Computed values

HSE03+SOC run on AgZn₃ (space group I4/mmm), lattice parameters set to PdZn₃ values finished: DOS near E_F (about ±0.2 eV) = 0.231 states/eV per atom
DFT (LDA) run on LaCoAl6 (space group P4/mmm) finished: DOS near E_F (about ±0.2 eV) = 0.406 states/eV per atom
vdW-DF3-opt2 run on Heusler HfPd2Sn (space group Fm-3m), on the lattice of TiPd2Sn finished: DOS near E_F (about ±0.2 eV) = 0.383 states/eV per atom, mean carrier speed at the Fermi energy = 5.617 10⁵ m/s
DFT-r2SCAN run on RbRaF₆ (space group Pm3̄), under uniaxial strain of +1% in the [001] direction finished: DOS near E_F (about ±0.2 eV) = 1.360 states/eV per atom, strain energy E_s = 0.167 meV atom⁻¹, uniaxial stress (tension positive) = 0.247 GPa
DFT-r2SCAN run on Hf3S (space group R-3c), on the lattice of Ti3S finished: DOS near E_F (about ±0.2 eV) = 0.449 states/eV per atom
HISS+SOC run on BaAgIn₆ (space group P4/mmm) (remark: doubtful: the k-mesh, or the interpolation on it, may be too coarse) finished: DOS near E_F (about ±0.2 eV) = 0.292 states/eV per atom
DFT-PBEsol run on Y₆AlGaN₂ (space group Fm3̄m), +2.25% [110]/[001] shear strain finished: DOS near E_F (about ±0.2 eV) = 0.380 states/eV per atom, strain energy E_s = 2.147 meV atom⁻¹, shearing stress (τ) = 1.465 GPa
HSE12s run on Zr₆C₂B (space group P3̄1m), lattice parameters set to Zr₆C₂N values finished: DOS near E_F (about ±0.2 eV) = 0.497 states/eV per atom
SOGGA11 run on CaCoPH (space group R3̄m) finished: DOS near E_F (about ±0.2 eV) = 0.805 states/eV per atom
r²SCAN+rVV10 run on CoNiAgIr (space group Pmm2), lattice parameters set to CoNiAgCu values finished: DOS near E_F (about ±0.2 eV) = 0.944 states/eV per atom, mean carrier speed at the Fermi energy = 3.248 10⁵ m/s, spin polarization near the Fermi level = -49.93 %, maximum site-projected spin moment = 2.062 μ_B
DFT-r2SCAN run on Nb₃Ta₂Mo₂ (space group R3̄m) finished: DOS near E_F (about ±0.2 eV) = 0.941 states/eV per atom
DFT-HSE06 run on SrCaAu₂Al₂ (space group P3̄m1), lattice parameters set to SrCaAu₂Ga₂ values finished: DOS near E_F (about ±0.2 eV) = 0.488 states/eV per atom
DFT-HSE06 run on TiAg3 (space group P63/mmc), +2% biaxial strain in the (0001) plane, other dimensions held finished: DOS near E_F (about ±0.2 eV) = 0.436 states/eV per atom, spin polarization near the Fermi level = 13.73 %, maximum site-projected spin moment = 1.603 μ_B
optB88-vdW run on MgY₂ScN (space group P4/mmm) finished: DOS near E_F (about ±0.2 eV) = 0.693 states/eV per atom
DFT-r2SCAN run on PdNiGe (space group P4/nmm), under uniaxial strain of +1% in the [110] direction finished: DOS near E_F (about ±0.2 eV) = 0.163 states/eV per atom, strain energy E_s = 0.824 meV atom⁻¹, uniaxial stress (tension positive) = 1.929 GPa
PBEsol+SOC run on MgTi₃N (space group Pm3̄m) finished: DOS near E_F (about ±0.2 eV) = 0.626 states/eV per atom
rSCAN run on NbCu (space group Pmmn) finished: DOS near E_F (about ±0.2 eV) = 0.542 states/eV per atom, mean carrier speed at the Fermi energy = 4.068 10⁵ m/s
DFT-r2SCAN run on Zr₃V₂Zn (space group P4/mmm), lattice parameters set to Zr₃Ti₂Zn values finished: DOS near E_F (about ±0.2 eV) = 1.551 states/eV per atom
DFT-r2SCAN run on Cu₂STe (space group P4̄m2), (100)-plane biaxial strain: +0.8% finished: DOS near E_F (about ±0.2 eV) = 0.612 states/eV per atom, mean carrier speed at the Fermi energy = 4.751 10⁵ m/s, polarization-averaged intraband plasma energy = 4.711 eV, (ρλ)_avg over directions = 13.45 10⁻¹⁶ Ω m², strain energy E_s = 0.942 meV atom⁻¹, half-trace of the in-plane stress tensor (compression negative) = 0.780 GPa
DFT-HSE06 run on ScSnTe (space group P4/nmm), +1% biaxial strain in the (001) plane, other dimensions held finished: DOS near E_F (about ±0.2 eV) = 0.349 states/eV per atom, strain energy E_s = 2.679 meV atom⁻¹, half-trace of the in-plane stress tensor (compression negative) = 1.721 GPa
DFT (LDA) run on AuB (space group P-3m1) finished: DOS near E_F (about ±0.2 eV) = 0.361 states/eV per atom, mean carrier speed at the Fermi energy = 7.315 10⁵ m/s
DFT (LDA) run on Sc₂MoAl₂Ga (space group C2/m), +5.4% [010]/[100] shear strain finished: DOS near E_F (about ±0.2 eV) = 0.757 states/eV per atom, strain energy E_s = 13.48 meV atom⁻¹, shearing stress (τ) = 4.738 GPa
DFT-r2SCAN run on MnP-type NiSi (space group Pnma), +1% biaxial strain in the (100) plane (remark: doubtful) finished: DOS near E_F (about ±0.2 eV) = 0.242 states/eV per atom
DFT (LDA) run on Pt₅RuGe₂Si (space group Amm2) finished: DOS near E_F (about ±0.2 eV) = 0.440 states/eV per atom
DFT-HSE06 run on W2GaP (space group P4mm) finished: DOS near E_F (about ±0.2 eV) = 0.206 states/eV per atom, mean carrier speed at the Fermi energy = 3.942 10⁵ m/s, arithmetic mean of the Voigt and Reuss shear moduli = 149.5 GPa, Young's modulus (Voigt–Reuss–Hill average) = 353.7 GPa, C11 = 376.1 GPa, C12 = 129.4 GPa
DFT-HSE06 run on GeSi₇C₂ (space group R3m), at 6 gigapascals finished: DOS near E_F (about ±0.2 eV) = 0.060 states/eV per atom
PBEsol+D3(BJ) run on Ga2AlP2Bi (space group Imm2) finished: DOS near E_F (about ±0.2 eV) = 0.021 states/eV per atom
DFT (LDA) run on RhMn (space group Pm3̄m), lattice parameters set to RhGa values finished: DOS near E_F (about ±0.2 eV) = 0.817 states/eV per atom, mean carrier speed at the Fermi energy = 4.046 10⁵ m/s, spin polarization near the Fermi level = 71.42 %, maximum site-projected spin moment = 3.285 μ_B; vs lab value: unstrained RhMn (tetragonal CuAu (L1_0) type, P4/mmm): ordered moment 2.3 μB (for Mn, 77 K, neutron diffraction)
WC run on Zr₂GaC (space group R3̄m) finished: DOS near E_F (about ±0.2 eV) = 0.347 states/eV per atom, mean carrier speed at the Fermi energy = 5.043 10⁵ m/s, E − E(R3m) = -17.11 meV atom⁻¹
DFT-PBEsol run on Zr3NiO (space group Cmcm), +1.5% biaxial strain in the (010) plane, other dimensions held finished: DOS near E_F (about ±0.2 eV) = 0.682 states/eV per atom, strain energy E_s = 8.384 meV atom⁻¹, half-trace of the in-plane stress tensor (compression negative) = 5.481 GPa
DFT-PBEsol run on MgLaNi₂Bi₂ (space group P3̄m1) finished: DOS near E_F (about ±0.2 eV) = 0.570 states/eV per atom, arithmetic mean of the Voigt and Reuss shear moduli = 30.36 GPa, Young's modulus (Voigt–Reuss–Hill average) = 81.22 GPa, C11 = 143.0 GPa, C12 = 72.47 GPa, C13 = 58.03 GPa
DFT-PBEsol run on Ba₃In₂Zn (space group P4/mmm), lattice parameters set to Ba₃Mg₂Zn values finished: DOS near E_F (about ±0.2 eV) = 0.849 states/eV per atom, polarization-averaged intraband plasma energy = 3.837 eV, unscreened plasma energy in the basal plane = 3.920 eV, Drude plasma frequency for light polarized along c = 3.667 eV, (ρλ)_avg over directions = 17.74 10⁻¹⁶ Ω m², basal-plane ρλ = 16.40 10⁻¹⁶ Ω m²